First-principles data

According to HSE06 on r2SCAN geometries, an O atom (neighbours Ga at 1.93 Å (which has 4 O), Zn at 1.94 Å (4 O), Ga at 2.16 Å (4 O), In at 2.17 Å (5 O); 2.1 Å from the defect) at an O vacancy (charge +1; the missing O was bonded to 1 Ga and 2 Zn; nearest metals Zn at 1.8 Å, Ga at 1.8 Å, Zn at 2.3 Å, Zn at 2.6 Å and Zn at 3.2 Å) in amorphous InGaZnO4 (remark: a learned potential made the glass; it may ionize in a larger cell; this form is never the stable one in HSE06) has a local s spin magnetization inside the PAW sphere of 0.008 electrons and an α minus β p-electron population in the atom's PAW sphere of 0.045 electrons.